Computed values

rev-vdW-DF2 gives CHCHO/Ir(111) a shortest bond from adsorbate C to surface Ir of 2.12 Å, a shortest bond from adsorbate O to surface Ir of 2.08 Å, a C-H bond length within the adsorbate of 1.10 Å, a C-C bond length within the adsorbate of 1.43 Å and a C-O bond length within the adsorbate of 1.27 Å.
rev-vdW-DF2 gives c-C(CH2CH3)CH2CH2CH2CH on IrAl(110) with mixed Al/Ir termination a shortest bond from adsorbate C to surface Ir of 2.24 Å and a longest C-C bond length within the adsorbate of 1.53 Å.